Computed values

When Mg6Zn5Ga (Cmmm, no. 65) is calculated with r2SCAN, the absorptive part of the interband relative permittivity at 0.5 eV is 119, the absorptive part of the interband relative permittivity at 0.75 eV is 91, the absorptive part of the interband relative permittivity at 1 eV is 59, the absorptive part of the interband relative permittivity at 1.25 eV is 24, the absorptive part of the interband relative permittivity at 1.5 eV is 13 and the absorptive part of the interband relative permittivity at 2 eV is 6.7.

We ran r2SCAN on kappa-phase Hf9W4Ni and found that its electric field gradient (EFG) V_zz at nickel nuclei is 7.68 ×10²¹ V/m², its EFG asymmetry parameter η at the Ni site is 0.00, its Ni quadrupolar coupling magnitude is 30.1 MHz and its highest ν_NQR(Ni) is 15.0 MHz.

When CsP15 (P-1, no. 2) is calculated with r2SCAN + spin-orbit coupling, the SOC-induced valence-band spin splitting is 0.00 meV, the valence-band spin-splitting coefficient α is 0.00 eV Å, the magnitude of the conduction-band spin splitting is 0.00 meV and the coefficient α of the linear-in-k spin splitting in the conduction band is 0.00 eV Å.

When the 121Sb Mössbauer spectrum of K2BaCaSb2 (Pmc21) is calculated with r2SCAN+rVV10, the average Mössbauer isomer shift (IS) referenced to InSb is 1.30 mm/s.

We ran r2SCAN on Ca2Ag (P-62m, no. 189) and found that its formation enthalpy is -0.21 eV atom⁻¹.

When CaGa7 (C2/m, no. 12) is calculated with r2SCAN, the shortest Ga–Ga distance is 2.63 angstrom and the NN Ca–Ga separation is 3.12 angstrom.

When CsHgScCl6 (P312, no. 149) is calculated with r2SCAN+rVV10, the electric field gradient (EFG) V_zz at cesium nuclei is -5.69 ×10²¹ V/m², the EFG asymmetry parameter η at the Cs site is 0.00, the Cs quadrupolar coupling magnitude is 0.472 MHz, the highest ν_NQR(Cs) is 0.101 MHz, the electric field gradient (EFG) V_zz at scandium nuclei is -0.42 ×10²¹ V/m² and the EFG asymmetry parameter η at the Sc site is 0.00.

We ran r2SCAN on Mn2TeSe2 (Immm, no. 71) and found that its NN Mn–Se separation is 2.56 angstrom and its NN Mn–Te separation is 2.79 angstrom.

When Zn2NiTeO6 (C2/c, no. 15) is calculated with r2SCAN+U, the computed band gap is 1.17 eV.

When SrNiGeSi2 (I4mm, no. 107) is calculated with r2SCAN, the shear modulus is 56.9 GPa, the Young modulus is 141 GPa, the Poisson's ratio ν is 0.24, the theoretical density is 5.17 g/cm^3, the bulk modulus B is 90.5 GPa and the universal elastic anisotropy index is 0.07.

We ran r2SCAN+rVV10 on NaInSnCl4 (P21/m, no. 11) and found that its In 5s orbital occupancy per atom is 1.9, its occupied In 5s band centre relative to the VBM is -2.03 eV, its In 5p orbital occupancy per atom is 0.8, its Sn 5s orbital occupancy per atom is 1.8, its occupied Sn 5s band centre relative to the VBM is -5.13 eV and its Sn 5p orbital occupancy per atom is 1.5.

We ran r2SCAN on Cu2GaSe3 (Imm2) and found that its NN Cu–Se separation is 2.37 angstrom and its NN Ga–Se separation is 2.41 angstrom.

We ran r2SCAN+U on MgFe4(PO4)4 (P-1, no. 2) and found that its Weiss temperature is -78 K.

When La3AgGeS7 (P63) is calculated with r2SCAN, the K/G is 1.95, the longitudinal speed of sound is 4.74 km s⁻¹, the sound velocity v_T (shear mode) is 2.62 km s⁻¹, the average acoustic velocity is 2.92 km s⁻¹, the Θ_D is 304 K and the amorphous limit of the lattice thermal conductivity is 0.68 W/mK.

When Ba(IO3)2 (C2/c, no. 15) is calculated with r2SCAN, the formation enthalpy is -1.14 eV atom⁻¹. When it is measured, the formation enthalpy is -997.5 kJ/mol (298 K).

We ran r2SCAN on LaCeHgO2 (I4mm, no. 107) and found that its CIELAB lightness L* is 57, its a* is 8, its CIE b* is 3 and its metric chroma C*_ab is 8.